First-principles data

1. Ca2MgPt4Sb3 [P-4m2]: DFT (r2SCAN) ω_p 4.42 eV, square root of the mean-square Fermi velocity 6.28 ×10⁵ m/s, λ × ρ_0 16.4 ×10⁻¹⁶ Ω m², lowest free-carrier plasma energy 4.35 eV, ħω_p (max) 4.55 eV, ρλ along the most favorable axis 16.0 ×10⁻¹⁶ Ω m²
2. La4Au [I4/mmm]: DFT (r2SCAN) ω_p 3.42 eV, square root of the mean-square Fermi velocity 3.85 ×10⁵ m/s, λ × ρ_0 17.7 ×10⁻¹⁶ Ω m², lowest free-carrier plasma energy 2.37 eV, ħω_p (max) 3.84 eV, ρλ along the most favorable axis 14.5 ×10⁻¹⁶ Ω m²
3. W2CuAl5 [P4/mmm]: DFT (r2SCAN) ω_p 2.05 eV, square root of the mean-square Fermi velocity 5.06 ×10⁵ m/s, λ × ρ_0 60.4 ×10⁻¹⁶ Ω m², lowest free-carrier plasma energy 1.79 eV, ħω_p (max) 2.49 eV, ρλ along the most favorable axis 39.9 ×10⁻¹⁶ Ω m²
4. MgAuBi [F-43m]: r2SCAN+rVV10 ω_p 4.21 eV, square root of the mean-square Fermi velocity 9.19 ×10⁵ m/s, λ × ρ_0 26.5 ×10⁻¹⁶ Ω m²
5. Ba2Co5P4 [C2/m]: DFT (r2SCAN) ω_p 2.26 eV, square root of the mean-square Fermi velocity 2.71 ×10⁵ m/s, λ × ρ_0 28.3 ×10⁻¹⁶ Ω m², lowest free-carrier plasma energy 1.18 eV, ħω_p (max) 3.21 eV, ρλ along the most favorable axis 14.4 ×10⁻¹⁶ Ω m²
6. BaPd2Al3 [Cmcm]: DFT (r2SCAN) ω_p 3.22 eV, square root of the mean-square Fermi velocity 4.47 ×10⁵ m/s, λ × ρ_0 22.7 ×10⁻¹⁶ Ω m², lowest free-carrier plasma energy 2.61 eV, ħω_p (max) 3.64 eV, ρλ along the most favorable axis 15.3 ×10⁻¹⁶ Ω m²
7. Sc4TeSe3 [Pmmm]: DFT (r2SCAN) ω_p 4.44 eV, square root of the mean-square Fermi velocity 5.11 ×10⁵ m/s, λ × ρ_0 13.8 ×10⁻¹⁶ Ω m², lowest free-carrier plasma energy 3.58 eV, ħω_p (max) 5.22 eV, ρλ along the most favorable axis 10.6 ×10⁻¹⁶ Ω m²
8. Sr2Cu2SbP [P-6m2]: DFT (r2SCAN) ω_p 0.92 eV, square root of the mean-square Fermi velocity 2.64 ×10⁵ m/s, λ × ρ_0 183 ×10⁻¹⁶ Ω m², lowest free-carrier plasma energy 0.36 eV, ħω_p (max) 1.10 eV, ρλ along the most favorable axis 134 ×10⁻¹⁶ Ω m²
9. ZrCoSn [P-62m]: DFT (r2SCAN) ω_p 1.77 eV, square root of the mean-square Fermi velocity 3.16 ×10⁵ m/s, λ × ρ_0 51.7 ×10⁻¹⁶ Ω m², lowest free-carrier plasma energy 0.87 eV, ħω_p (max) 2.81 eV, ρλ along the most favorable axis 20.8 ×10⁻¹⁶ Ω m²
10. Y2PdPt5 [Pbam]: DFT (r2SCAN) ω_p 4.23 eV, square root of the mean-square Fermi velocity 4.38 ×10⁵ m/s, λ × ρ_0 14.3 ×10⁻¹⁶ Ω m², lowest free-carrier plasma energy 3.95 eV, ħω_p (max) 4.46 eV, ρλ along the most favorable axis 13.3 ×10⁻¹⁶ Ω m²
11. Hf4TiZn3 [P4/mmm]: DFT (r2SCAN) ω_p 2.34 eV, square root of the mean-square Fermi velocity 2.40 ×10⁵ m/s, λ × ρ_0 24.2 ×10⁻¹⁶ Ω m², lowest free-carrier plasma energy 1.50 eV, ħω_p (max) 2.67 eV, ρλ along the most favorable axis 19.1 ×10⁻¹⁶ Ω m²
12. Pd2Cu [I4/mmm]: DFT (r2SCAN) ω_p 6.26 eV, square root of the mean-square Fermi velocity 4.66 ×10⁵ m/s, λ × ρ_0 7.73 ×10⁻¹⁶ Ω m², lowest free-carrier plasma energy 5.70 eV, ħω_p (max) 6.53 eV, ρλ along the most favorable axis 6.86 ×10⁻¹⁶ Ω m²